{"formula": "layered hexagonal (held flat) GaN with Ca on 25% of the cation sites and Si on 25% of the cation sites", "case": "stress-free, one quasi-random Ga24Ca12Si12N48 cell", "xc": "r2SCAN", "remark": "not checked against measurements", "lattice constant a [Å]": 3.392, "lattice constant c [Å]": 4.925}
{"formula": "amorphous Si3N4 with surface densities of 4.3 NH2 and 4.3 NH per nm²", "case": "reaction N-H* + BCl3 → N-BCl2* + HCl, 1.16 nm² surface unit cell", "xc": "rev-vdW-DF2//r2SCAN+rVV10", "remark": "r2SCAN+rVV10 missed its lab check on barriers; includes a surface proton's move; its edge-sharing tetrahedra may be unusually reactive; one patch of a glass that a learned potential made; the slab has a lower form", "activation barrier (from the adsorbed state) [eV]": 0.55}
{"formula": "interstitial O in amorphous In-Ga oxide (In:Ga = 2:1)", "case": "at a site where it rests at charge 0 as a peroxide ion, with O bonded to Ga at 2.02 Å, Ga at 2.02 Å, In at 2.30 Å, and O bonded to In at 2.20 Å, In at 2.21 Å", "xc": "HSE06", "remark": "a learned potential made the glass; not checked against measurements, and a related check on crystals missed; one site in one model", "transition level above valence band (0/-2) [eV]": 1.67}
{"formula": "B3 AlAs", "case": "point defect In_Al, neutral charge state", "xc": "r2SCAN + T-matrix and Boltzmann transport", "remark": "this method missed its lab check", "threshold defect concentration (lowering the lattice thermal conductivity at 300 K by 10%) [cm⁻³]": 2.8e+18, "threshold defect concentration (lowering the lattice thermal conductivity at 300 K by 50%) [cm⁻³]": 5.2e+19}
{"formula": "InGaZnO4 (amorphous, low density, 5.53 g/cm³)", "case": "Zn atom (bonded to 4 O at 1.94 to 2.04 Å) (the 3rd highest in coupling of 3 such), undefected host, quenched structure no. 1", "xc": "r2SCAN", "remark": "such values missed their lab check; a learned potential made the glass", "quadrupole coupling C_Q of ⁶⁷Zn [MHz]": -23.6, "field-gradient asymmetry η": 0.67}
{"formula": "*MoHOCl2 → *MoOCl2 + *H over Mo(110)", "xc": "rev-vdW-DF2", "remark": "this method missed its lab check; a pose with a barely broken bond is lower; only an estimate, as no saddle converged", "activation barrier from the adsorbed reactant [eV]": 0.08}
{"formula": "the reaction chain-C6* → 2 CCC* on Ru/Si-terminated CsCl-type RuSi(110)", "case": "chain-C6: a chain of bare carbon atoms", "xc": "RPBE//rev-vdW-DF2", "remark": "not checked against measurements", "reaction energy (each species adsorbed separately) [eV]": 0.97}
{"formula": "bare p(2x2) Si(100) slab with buckled Si–Si dimers", "case": "band of the antisymmetric C-H stretch of CH3 bonded to N (mixed with the antisymmetric C-H stretch of CH3 bonded to C; the higher in wavenumber of 2 such; 6 modes per cell) at the reacting site after the step Hf(NEtMe)4 → Hf(NEtMe)3* + NEtMe*, 1.2 nm² supercell", "xc": "r2SCAN+rVV10", "remark": "the product may have lower forms", "harmonic wavenumber of the band's lowest mode [cm-1]": 3015, "harmonic wavenumber of the band's highest mode [cm-1]": 3107, "harmonic wavenumber (as seen by a field normal to the surface) [cm-1]": 3059, "harmonic wavenumber (as seen by a field parallel to the surface) [cm-1]": 3067}
{"formula": "Si–O bond cleavage in Si(OH)F2-OSiH3 (SiO2 cluster model) by HF2⁻ and NH4⁺ in aqueous solution", "case": "associative route in 1 M pre-associated etchant with 3 extra explicit solvent waters, an alternative to the lowest-lying route located", "xc": "ωB97M-V/C-PCM//B3LYP-D4", "remark": "this method missed its lab check", "Gibbs energy barrier at 25 °C (largest rise from the reactants or any minimum reached first) [kJ/mol]": 43.4}
{"formula": "ZrSiO4", "sg": "I4_1/amd", "case": "V_O-V_O pair, charge 0, atom: Zr with 6 O at 2.12 to 2.32 Å, 2.2 Å from the defect", "xc": "r2SCAN ΔSCF", "remark": "such values missed their lab check, which had only other elements", "core-level Zr 3d binding-energy shift (relative to the perfect crystal) [eV]": -1.51, "initial-state part of the Zr 3d shift (relative to the perfect crystal) [eV]": -0.73, "final-state (screening) part of the Zr 3d shift (relative to the perfect crystal) [eV]": -0.78}
{"formula": "4H-SiC", "case": "point defect Rh_i, minimum-energy configuration at every charge state", "xc": "HSE06", "remark": "not checked against measurements", "lowest principal value of the elastic dipole (positive if it expands the crystal) (charge 0) [eV]": 20.6, "middle principal value of the elastic dipole (positive if it expands the crystal) (charge 0) [eV]": 24.4, "highest principal value of the elastic dipole (positive if it expands the crystal) (charge 0) [eV]": 32.2}
{"formula": "free-standing 2H-MoS2 monolayer containing Mo_S next to V_S in the opposite S sublayer", "xc": "rev-vdW-DF2", "remark": "such values missed their lab check", "transition level above valence band (+1/0) [eV]": 0.27, "transition level below conduction band (+1/0) [eV]": 1.46, "transition level relative to the vacuum level (+1/0) [eV]": -5.89, "transition level above valence band (0/-1) [eV]": 1.86, "transition level below conduction band (0/-1) [eV]": -0.14, "transition level relative to the vacuum level (0/-1) [eV]": -4.30}
{"formula": "hydrogenated amorphous silicon nitride (a-SiN:H, 20 at.% H, Si44N62H26 supercell)", "case": "one Xe atom, most favorable site in one cell, center to nearest glass atom 2.17 Å before insertion, shortest contact after insertion 2.53 Å for Xe–H", "xc": "PBE0-D3(BJ) on r2SCAN+rVV10 geometries", "remark": "not checked against measurements; the glass is a bond-switching model", "solution energy (from the free gas, negative if bound) [eV]": 0.72}
{"formula": "rock-salt MgO", "case": "point defect P_Mg, q = +1, n_def = 1 × 10²⁰ cm⁻³, no scattering by free carriers", "xc": "r2SCAN + T-matrix and Boltzmann transport", "remark": "this method missed its lab check on dopants that give free carriers; the defect's scattering is probably a little low", "reduction of the lattice thermal conductivity at 300 K [%]": 26, "added thermal resistivity at 300 K [m K/kW]": 6.6}
{"formula": "the reaction Ir(MeCp)(chd)* + O* → Ir(cyclo[C(CH2)CHCHCHCH])(chd)* + OH* on Ir(211)", "case": "chd: 1,3-cyclohexadiene", "xc": "harmonic transition-state theory on optB88-vdW//rev-vdW-DF2", "remark": "the same calculation in rev-vdW-DF2 missed its lab check on barriers; a pose with a barely broken bond is lower", "log10 of the backward rate constant in s⁻¹ (300 °C, per site at unit coverages)": -12.3}
{"formula": "gaseous TiF4⁺", "case": "doublet, cation of: titanium tetrafluoride", "xc": "ωB97X-D3(BJ)", "Hirshfeld charge on the Ti atom [e]": 1.06, "least positive Hirshfeld charge on one F atom [e]": -0.11, "most positive Hirshfeld charge on one F atom [e]": 0.27, "Hirshfeld spin population on the Ti atom": 0.01, "lowest Hirshfeld spin population on one F atom": 0.02, "highest Hirshfeld spin population on one F atom": 0.98}